Calculated properties

PBEsol ΔSCF on HSE06 geometries gives an added Zn atom (bonded to 4 O at 1.92 to 2.00 Å; 5.2 Å into the amorphous Al2O3 from the interface) at Zn on Al's site (charge -1; 5.2 Å into the amorphous Al2O3 from the interface) in a stack of amorphous Al2O3 on amorphous InGaZn4O7 (remark: atoms' shifts narrowly missed their lab check; one small model of the interface) a core-level Zn 2p3/2 binding energy (on a scale that puts the mean O 1s line of the amorphous Al2O3 at 531 eV, calibrated to one measured line of each element) of 1021.21 eV.
r²SCAN ΔSCF on r²SCAN+rVV10 geometries predicts that a surface Zn atom (bonded to 3 O, and to Cl of the adsorbate; 0.2 Å below the adsorbate-free surface's top heavy atom; one of 2 alike) beside reacted BCl3 (split into BCl2 (on O and Zn) and Cl (on Zn)) on ZnO(101̄0) (wurtzite, clean surface) (θ = 0.75 nm⁻²) (remark: its lab check passed, but had no case like this; its calibration, in a metal, may not carry over; other products may be lower) has a Zn 2p3/2 core-level binding energy (CLBE, from the surface's pre-adsorption vacuum level, aligned to one measured peak) of 1026.78 eV.